r2SCAN on HSE06 geometries predicts that Pt on Si's site in α-quartz SiO2 (space group P3221) (charge 0, spin 1, about C2 symmetry, nucleus: Pt with 4 O at 1.87 to 1.89 Å, part of the defect and with the most spin) (remark: transition-metal guests' couplings missed their lab check; the orbital term is left out, and may be large; in a test radical the isotropic part was over 25% off the all-electron value) has an anisotropic ¹⁹⁵Pt hyperfine coupling constant b (A∥ = a + 2b) of 66.8 MHz.